CsKO (space group F-43m, #216), (111) plane strained biaxially by +1.6%
functional: PBE+D3(BJ)
energy relative to the unstrained cell: -0.026 meV/atom
mean in-plane stress, positive in tension: -0.030 GPa

Nb2MoSi6 (space group C222, #21), (001) plane strained biaxially by -0.75%
functional: MACE-MPA-0 (machine-learned potential)
energy relative to the unstrained cell: 1.917 meV/atom
mean in-plane stress, positive in tension: -2.925 GPa

Ge2Y2Te5 (space group P-3m1), -0.75% biaxial strain in the (0001) plane
functional: DFT (LDA)
energy relative to the unstrained cell: 0.894 meV/atom
mean in-plane stress, positive in tension: -0.656 GPa

LaYAl2O6 (space group R32, #155), (0001) plane strained biaxially by +2%
functional: PET-MAD-S 1.6 (machine-learned potential)
energy relative to the unstrained cell: 11.50 meV/atom
mean in-plane stress, positive in tension: 8.515 GPa

TiTa4VC4 (space group C2/m, #12), +2% biaxial strain in (001), no Poisson relaxation
functional: PET-OMat-S (machine-learned potential)
energy relative to the unstrained cell: 16.69 meV/atom
mean in-plane stress, positive in tension: 10.45 GPa

Sb4Se3Te3, isolated sheet, biaxially strained in plane by -3%
functional: PET-MAD-S 1.6 (machine-learned potential)
energy relative to the unstrained cell: 12.81 meV/atom
mean in-plane stress, positive in tension: -2.379 N/m

monoclinic CoGe, (001) plane strained biaxially by -0.8%
functional: PET-OMat-S (machine-learned potential)
energy relative to the unstrained cell: 1.457 meV/atom
mean in-plane stress, positive in tension: -2.253 GPa

AuCu5Sn6 (space group P-3m1, #164), (10-10) plane strained biaxially by +3%
functional: PET-OMat-S (machine-learned potential)
energy relative to the unstrained cell: 10.10 meV/atom
mean in-plane stress, positive in tension: 2.563 GPa

cubic LaAlO3 (space group Pm-3m), -1.5% uniaxial strain along [110]
functional: PBE+D3
energy relative to the unstrained cell: 2.814 meV/atom
uniaxial stress, positive in tension: -5.585 GPa

WSSe (space group P-3m1, #164), (0001) plane strained biaxially by -1.5%
functional: GFN1-xTB (tight binding)
energy relative to the unstrained cell: 5.720 meV/atom
mean in-plane stress, positive in tension: -3.474 GPa

Zn3As2 (space group Ia-3, #206), (001) plane strained biaxially by -1%
functional: PET-OMat-S (machine-learned potential)
energy relative to the unstrained cell: 0.992 meV/atom
mean in-plane stress, positive in tension: -0.757 GPa

cubic antiperovskite Na3OCl, (111) plane strained biaxially by +1%
functional: PET-OMAD-S (machine-learned potential)
energy relative to the unstrained cell: 0.691 meV/atom
mean in-plane stress, positive in tension: 0.624 GPa

Sn2Ge3Si3 (space group Cm), +2.4% uniaxial strain along [100]
functional: PET-MAD-S 1.6 (machine-learned potential)
energy relative to the unstrained cell: 4.766 meV/atom
uniaxial stress, positive in tension: 2.573 GPa

Ta5Ge3 (space group I4/mcm, #140), (001) plane strained biaxially by -1%
functional: PET-OMAD-S (machine-learned potential)
energy relative to the unstrained cell: 3.552 meV/atom
mean in-plane stress, positive in tension: -3.550 GPa

ScPb2TaO6 (space group Amm2, #38), (001) plane strained biaxially by +2%
functional: DFT (r2SCAN)
energy relative to the unstrained cell: 9.098 meV/atom
mean in-plane stress, positive in tension: 5.121 GPa

GeO2 (space group C2/c), -0.8% biaxial strain in the (001) plane
functional: DFT-PBE
energy relative to the unstrained cell: 0.690 meV/atom
mean in-plane stress, positive in tension: -0.563 GPa

Ru2B3 (space group P6_3/mmc, #194), +2% biaxial strain in (10-10), no Poisson relaxation
functional: PET-MAD-S 1.6 (machine-learned potential)
energy relative to the unstrained cell: 17.10 meV/atom
mean in-plane stress, positive in tension: 14.07 GPa

HfS2, isolated sheet, uniaxial strain of -2% parallel to the shortest primitive vector
functional: DFT-PBE
energy relative to the unstrained cell: 3.880 meV/atom
uniaxial stress, positive in tension: -1.644 N/m

CdF2, isolated sheet, uniaxial strain of +0.8% parallel to the shortest primitive vector
functional: DFT (r2SCAN)
energy relative to the unstrained cell: 0.135 meV/atom
uniaxial stress, positive in tension: 0.330 N/m

BaSrZr2O6 (space group Amm2), +1% biaxial strain in the (001) plane
functional: MACE-MPA-0 (machine-learned potential)
energy relative to the unstrained cell: 2.584 meV/atom
mean in-plane stress, positive in tension: 2.695 GPa

WMoTe4 (space group P-6m2), +1.6% uniaxial strain along [1-100]
functional: rev-vdW-DF2
energy relative to the unstrained cell: 2.374 meV/atom
uniaxial stress, positive in tension: 1.870 GPa

Sr2AlNbO6 (space group P4/mmm, #123), +1.6% biaxial strain in (001), no Poisson relaxation
functional: CHGNet 0.3.0+D3(BJ) (machine-learned potential)
energy relative to the unstrained cell: 8.268 meV/atom
mean in-plane stress, positive in tension: 6.516 GPa

SiGe (space group P-3m1), -2.4% biaxial strain in the (0001) plane
functional: Tersoff (force field)
energy relative to the unstrained cell: 15.90 meV/atom
mean in-plane stress, positive in tension: -5.136 GPa

LuSc2N3 (space group Immm, #71), under uniaxial strain of +2.4% in the [001] direction
functional: WC
energy relative to the unstrained cell: 7.832 meV/atom
uniaxial stress, positive in tension: 8.648 GPa

CoNiSi4 (space group R-3m, #166), (11-20) plane strained biaxially by -0.8%
functional: PET-OMAD-S (machine-learned potential)
energy relative to the unstrained cell: 1.738 meV/atom
mean in-plane stress, positive in tension: -2.626 GPa

2H-WSe2 (space group P6_3/mmc, #194), under uniaxial strain of +0.8% in the [1-100] direction
functional: GFN1-xTB (tight binding)
energy relative to the unstrained cell: 0.662 meV/atom
uniaxial stress, positive in tension: 1.389 GPa

MgFeClBr3, isolated sheet, uniaxially strained in-plane by +1%, normal to a shortest lattice vector
functional: PET-OMat-S (machine-learned potential)
energy relative to the unstrained cell: 0.403 meV/atom
uniaxial stress, positive in tension: 0.310 N/m

BaSrTi2O6 (space group Fm-3m), +1.5% uniaxial strain along [111], other dimensions held
functional: PET-OMat-S (machine-learned potential)
energy relative to the unstrained cell: 2.786 meV/atom
uniaxial stress, positive in tension: 4.586 GPa

TaMnCoAl (space group F-43m, #216), under uniaxial strain of -0.75% in the [110] direction
functional: MACE-MPA-0 (machine-learned potential)
energy relative to the unstrained cell: 0.625 meV/atom
uniaxial stress, positive in tension: -2.037 GPa

Ti3NbN4 (space group R-3m, #166), (0001) plane strained biaxially by +1.5%
functional: PET-OMat-S (machine-learned potential)
energy relative to the unstrained cell: 5.491 meV/atom
mean in-plane stress, positive in tension: 5.720 GPa

Mg3ZnS4 (space group Pm-3m, #221), (001) plane strained biaxially by -2.25%
functional: DFT (r2SCAN)
energy relative to the unstrained cell: 10.21 meV/atom
mean in-plane stress, positive in tension: -4.480 GPa

chalcopyrite ZnGeAs2 (space group I-42d), +1% uniaxial strain along [001]
functional: DFT-PBE
energy relative to the unstrained cell: 0.463 meV/atom
uniaxial stress, positive in tension: 0.647 GPa